DFT results

fluorine incorporated in place of oxygen in the amorphous InGaZnO₄ network, fourfold-coordinated O site, originally 1.86 Å from Ga, 2.17 Å from In, 2.18 and 2.19 Å from two Zn by r2SCAN (remark: a learned potential made the glass; not checked against measurements; one site in one model) → Fermi level, counted upwards from the conduction band minimum, at which the ion takes two electrons and parts into a neutral O vacancy and a distant ion (charge +1) 0.73 eV